compound & space group & case & theory & remark & magnetic moment [μB/atom] \\
\hline
PbCrF₆ (lead chromium fluoride) & I4/m, tetragonal & - & PBEsol+SOC & - & 0.25 \\
Mn₃Pt₄In intermetallic & I4/mmm, tetragonal & - & r²SCAN & not the ground state & 1.65 \\
NbRe2Se2Te4 & P3m1 & - & r2SCAN+rVV10 & - & 0.27 \\
Sr₂CrSbO₆ & C2/m, monoclinic & ++− spin pattern & DFT-LDA & - & 0.10 \\
NpSn₃ intermetallic & Pm3̄m, cubic & - & r²SCAN & - & 0.00 \\
PdPtNi₆ intermetallic & P6̄m2, hexagonal & ferromagnetically ordered & PBEsol+SOC & - & 0.57 \\
UFe₄C₄ (uranium iron carbide) & I4/m, tetragonal & - & r²SCAN & - & 0.63 \\
FePd₃Au intermetallic & Cmcm, orthorhombic & constrained to the FePd₃Cu lattice & HISS & doubtful: it relaxed to a cell whose proportions differ from the given one's by over 8% & 0.78 \\
MoCo₄Cu intermetallic & I422, tetragonal & - & BEEF-vdW & - & 0.57 \\
SrCuCd2F8 & Cmmm & - & vdW-DF2 & - & 0.08 \\
MoCu₃S₄ (molybdenum copper sulfide) & P4̄3m, cubic & - & DFT-LDA & - & 0.00 \\
Fe3Ir13 & Amm2 & - & r2SCAN+rVV10 & - & 0.63 \\
Zr₂VNi₄Si₄ (zirconium vanadium nickel silicide) & Imm2, orthorhombic & - & r²SCAN & - & 0.10 \\
Mn₂W₅ intermetallic & C2/m, monoclinic & constrained to the V₂W₅ lattice & GGA-PBEsol & - & 0.30 \\
HfV2N & Cmmm & on the lattice of HfTi2N & r²SCAN & - & 0.22 \\
MoSbF6 & R-3 & on the lattice of MoBiF6 & mBJ & - & 0.38 \\